Calculated properties

NbO2I (No. 62) by r2SCAN+rVV10 → formation energy -2.23 eV/atom
La2MgZrO6 (P21/c) by DFT (r2SCAN) → formation energy -3.60 eV/atom
Ni2RuZnGa2 (No. 65) by DFT (r2SCAN) → formation energy -0.33 eV/atom
LaTi2Rh2 (No. 129) by DFT (r2SCAN) → formation energy -0.66 eV/atom
HfNF (No. 166) by r2SCAN+rVV10 → formation energy -2.86 eV/atom
YAgS2 (No. 1) by DFT (r2SCAN) → formation energy -1.54 eV/atom
NaAs4O6Br (P6/mmm) by optB86b-vdW → formation energy -1.33 eV/atom
Na3ErF6 (No. 146) by DFT (r2SCAN) → formation energy -3.57 eV/atom
Li2RhPb (No. 216) by r2SCAN+rVV10 → formation energy -0.32 eV/atom
PbMnO3 (No. 99) by r2SCAN+U → formation energy -1.56 eV/atom
OsRh2Ir2 (No. 194) by DFT (r2SCAN) → formation energy 0.00 eV/atom
PdGaCl5 (No. 52) by DFT (r2SCAN) → formation energy -0.99 eV/atom